{"formula": "HfTi3Ge2", "sg": "Fmm2", "xc": "DFT (PBEsol)", "remark": "doubtful: it relaxed to a cell whose proportions differ from the given one's by over 8%", "volume [Å³ per atom]": 16.5}
{"formula": "HfZrCN", "sg": "I4̄m2, No. 119", "case": "P dopant on a C site, 1 in 8", "xc": "DFT (PBEsol)", "density of states within about 0.4 eV of the Fermi level [states/eV per atom]": 0.254}
{"formula": "YRuCo₂Ga₄", "sg": "R3̄m, No. 166", "case": "(101̄0) surface plane, 4.7 Å film", "xc": "HSE12s", "calculated band gap [eV]": 0.00}
{"formula": "MoAl₅", "sg": "P6₃22, No. 182", "case": "Ti dopant on a Mo site, 1 in 6", "xc": "r2SCAN meta-GGA", "density of states within about 0.4 eV of the Fermi level [states/eV per atom]": 0.259}
{"formula": "Sc₈C₂O", "sg": "C2/m, No. 12", "case": "(110) surface plane, 11.2 Å film", "xc": "HSE06 hybrid DFT", "work function [eV]": 3.00}
{"formula": "InGa₄PSb₄", "sg": "R3m, No. 160", "case": "(112̄0) surface plane, 4.3 Å film", "xc": "PET-OMat-S (machine-learned potential)", "surface energy [J/m²]": 0.31}
{"formula": "BaCuCrAs₂", "sg": "I4̄m2, No. 119", "case": "neutral Cr-on-As antisite defect, 25-atom cell, from the pure elements", "xc": "r2SCAN meta-GGA", "formation energy [eV]": 4.00}
{"formula": "RuPd7", "sg": "Fm-3m", "xc": "HLE17", "density of states within about 0.4 eV of the Fermi level [states/eV per atom]": 1.618}
{"formula": "AlNbCN", "sg": "P3m1, No. 156", "case": "Hf dopant on a Nb site (next to 1 C and 4 N), 1 in 12", "xc": "DFT-LDA", "remark": "doubtful: it includes the strain energy of another functional's geometry", "substitution energy [eV]": -0.94}
{"formula": "Al₆P₃AsSb₂", "sg": "Pm, No. 6", "case": "neutral As-on-Sb antisite defect (site 1 of 2), 24-atom cell, from the pure elements", "xc": "PET-OMAD-S (machine-learned potential)", "formation energy [eV]": -0.67}
{"formula": "Ge6STe5", "sg": "P1", "case": "neutral Ge vacancy (site 6 of 6), 24-atom cell, from the pure elements", "xc": "r2SCAN meta-GGA", "remark": "doubtful: it includes the strain energy of another functional's geometry", "formation energy [eV]": -0.02}
{"formula": "Nb₂Au₁₂ZnNi", "sg": "I4/mmm, No. 139", "xc": "r2SCAN meta-GGA", "volume [Å³ per atom]": 17.0}
{"formula": "InBiTe₂", "sg": "R3̄m, No. 166", "xc": "PET-OMat-S (machine-learned potential)", "shear modulus (Hill average) [GPa]": 13.93, "Young's modulus (Hill average) [GPa]": 35.20, "elastic constant C11 [GPa]": 44.80, "elastic constant C12 [GPa]": 10.49, "elastic constant C13 [GPa]": 19.88, "elastic constant C33 [GPa]": 32.82}
{"formula": "TaWSe₃Te", "sg": "P3m1, No. 156", "case": "Bi dopant on a Ta site (next to 3 Se and 3 Te), 1 in 8", "xc": "rVV10", "remark": "doubtful: the cells may differ in a second way, such as a distortion that only some of them made, so their differences needn't come from the stated change", "density of states within about 0.4 eV of the Fermi level [states/eV per atom]": 0.385}
{"formula": "Ti3Ru2Au", "sg": "P4/mmm", "case": "(110) surface, 8.6 Å film", "xc": "r2SCAN meta-GGA", "surface energy [J/m²]": 2.10}
{"formula": "HfTiPt₂Se₆Te₂", "sg": "P1, No. 1", "xc": "rVV10", "remark": "doubtful: it relaxed to a cell whose proportions differ from the given one's by over 8%", "volume [Å³ per atom]": 25.1}